Ge2Sb2Se5 (P-3m1), point defect V(Se), Wyckoff position 2d (1/3, 2/3, 0.41) / r2SCAN+rVV10 with HSE06 band edges (remark: further charges may be stable) / transition level above valence band (+2/0) 0.24 eV / transition level below conduction band (+2/0) 0.23 eV
Ta0.75Mn0.25B2 (P6/mmm), random solid solution / r2SCAN / volume 9.0 Å³ per atom
rock-salt lead(II) sulfide, (100) surface, PbS termination above PbS, from the bulk band edges / r2SCAN+rVV10 / electron affinity 3.69 eV; vs experimental value: PbS (Fm-3m): electron affinity 4.6 eV (300 K)
gittinsite (CaZrSi2O7), point defect Zr(Si) / r2SCAN with HSE06 band edges / transition level above valence band (+1/0) 1.14 eV / transition level below conduction band (+1/0) 5.45 eV / transition level above valence band (0/-1) 5.96 eV / transition level below conduction band (0/-1) 0.64 eV / transition level above valence band (-1/-2) 6.24 eV / transition level below conduction band (-1/-2) 0.36 eV
MgHg4Te5 (I-4m2), (001) surface, a half layer of Hg termination above Te, Hg, Te, Hg, Te and Mg, from the bulk band edges / r2SCAN+rVV10 / ionization energy 5.00 eV
Cu2HgSiTe2Se2 (C2), point defect H(i), optimal growth conditions for forming the defect / r2SCAN+rVV10 with HSE06 band edges / formation energy with Fermi level in mid gap 1.67 eV
SrAgBiSe3 (P21/m), (10-1) surface, Sr termination above Se, from the bulk band edges / HSE06 / electron affinity 2.30 eV
Sr2VN3 (C2/c), (021) surface, Sr termination above N, Sr (out of SrN), N (out of SrN), V, N and SrN / r2SCAN / empty surface states below conduction bottom 0.29 eV / tensile surface stress averaged over directions 0.8 N/m
Li4InAsO6 (C2), point defect N(O), crystallographic site 4c, frac. coords. [0.22, 0.3, 0.73] / r2SCAN with HSE06 band edges / transition level above valence band (+1/0) 1.18 eV / transition level below conduction band (+1/0) 3.71 eV / transition level above valence band (0/-1) 2.37 eV / transition level below conduction band (0/-1) 2.52 eV
trigonal magnesium bismuthide, point defect Al(Mg), Wyckoff position 2d (1/3, 2/3, 0.37) / HSE06 / transition level above valence band (+1/0) 0.24 eV / transition level below conduction band (+1/0) 0.00 eV
CsBiNb2O7 (Pmc21), (100) surface, ending in half a plane of Cs over O / r2SCAN / outer atoms move out from slab middle (Cs) -0.52 Å
CaW2O6 (Pmn21), (010) surface, 2 O termination above Ca / r2SCAN / surface energy 1.35 J/m²
hexagonal GST-225, (0001) surface, Te termination above Sb / r2SCAN+rVV10 / surface energy 0.16 J/m²
Ba2HfSe2S2 (I4/mmm), point defect V(Ba) / r2SCAN+rVV10 with HSE06 band edges (remark: further charges may be stable) / zero phonon line (electron capture at charge +3) 1.21 eV / relaxation energy (electron capture at charge +3) 0.29 eV / mean phonon energy (electron capture at charge +3) 24 meV / lower bound on the Huang Rhys factor (electron capture at charge +3) 12.0 / classical barrier to nonradiative capture (electron capture at charge +3) 0.72 eV / emission peak if radiative (electron capture at charge +3) 0.92 eV
CaSc2O4 (Pnma), (100) surface, ending in Ca over O / r2SCAN / surface energy 1.33 J/m²
3R-MoTe2 (R3m), Mo vacancy / r2SCAN+rVV10 with HSE06 band edges (remark: further charges may be stable) / transition level above valence band (+1/0) 0.30 eV / transition level below conduction band (+1/0) 0.95 eV / transition level above valence band (0/-1) 0.57 eV / transition level below conduction band (0/-1) 0.68 eV / transition level above valence band (-1/-2) 0.79 eV / transition level below conduction band (-1/-2) 0.45 eV